DFT results

Calculations on a neutral Y-on-Hg antisite in Y3Hf3CoHg2 [Amm2] (27-atom cell, from the pure elements) with DFT (PBEsol) yield a formation energy of 1.35 eV.

With DFT (PBEsol), we obtain for a neutral S vacancy in TlBiS2 [R-3m] (28-atom cell, from the pure elements) a formation energy of 1.75 eV.

Calculations on the neutral point defect V$_{\mathrm{O}}$ (next to 1 Zn) in GaTlZnO$_4$ [R3m] (28-atom cell, chemical potentials of the pure elements) with SevenNet-0 (machine-learned potential) yield a formation energy of 2.42 eV.

With vdW-DF-cx, we obtain for the neutral point defect Se$_{\mathrm{Ga}}$ (site 2 of 2) in Ga$_2$In$_2$S$_3$Se [P3m1] (32-atom cell, chemical potentials of the pure elements) (remark: doubtful: it includes the strain energy of another functional's geometry) a formation energy of 2.57 eV.

Calculations on the neutral point defect C$_{\mathrm{i}}$ in MoNbN$_2$ [P-6m2] (36-atom cell, chemical potentials of the pure elements) with optB88-vdW (remark: doubtful: it includes the strain energy of another functional's geometry) yield a formation energy of 4.07 eV.

Calculations on the neutral point defect V$_{\mathrm{Cl}}$ (site 2 of 3) in Li$_6$Cl$_5$Br [P2/m] (24-atom cell, chemical potentials of the pure elements) with PBE+D3(BJ) yield a formation energy of 5.09 eV.

With DFT (PBEsol), we obtain for the neutral point defect V$_{\mathrm{Cs}}$ (site 3 of 3) in cesium manganese chloride [R3m] (30-atom cell, chemical potentials of the pure elements) a formation energy of 3.93 eV.

Calculations on a neutral Sn vacancy in SnGe13Si2 [P3m1] (64-atom cell, from the pure elements) with SevenNet-0 (machine-learned potential) yield a formation energy of 0.70 eV.

With r2SCAN meta-GGA, we obtain for the neutral point defect Cd$_{\mathrm{Sn}}$ in SnCdMgSiO$_6$ [R3] (70-atom cell, chemical potentials of the pure elements) a formation energy of 4.81 eV.

Calculations on a neutral W vacancy in 2H-WS2 [P63/mmc] (24-atom cell, W-rich) with r²SCAN+D3(BJ) yield a formation energy of 6.62 eV.

Calculations on the neutral point defect V$_{\mathrm{As}}$ (site 4 of 4) in Al$_2$GaBAs$_4$ [Pm] (32-atom cell, chemical potentials of the pure elements) with DFT (PBEsol) (remark: doubtful: it includes the strain energy of another functional's geometry) yield a formation energy of 3.13 eV.

Calculations on the neutral point defect V$_{\mathrm{Ta}}$ (site 3 of 3) in ordered Ta$_{0.5}$Nb$_{0.5}$P [Cm] (36-atom cell, chemical potentials of the pure elements) with DFT (PBEsol) yield a formation energy of 4.62 eV.

Calculations on the neutral point defect V$_{\mathrm{Au}}$ in CdAu [R-3m] (Au-rich environment, 32 atoms per supercell) with PET-OMat-S (machine-learned potential) yield a formation energy of 0.26 eV.

With DFT (PBEsol), we obtain for the neutral point defect V$_{\mathrm{Ti}}$ in Ti$_2$Ni [Fm-3m] (Ni-rich environment, 24 atoms per supercell) a formation energy of 1.44 eV.

Calculations on the neutral point defect V$_{\mathrm{W}}$ in MoWTaP$_3$ [P3m1] (24-atom cell, chemical potentials of the pure elements) with DFT (PBEsol) yield a formation energy of 2.19 eV.

Calculations on a neutral Te vacancy (next to 3 W) in MoWS2Te2 [P3m1] (24-atom cell, from the pure elements) with DFT (PBE) (remark: doubtful: it includes the strain energy of another functional's geometry) yield a formation energy of 1.41 eV.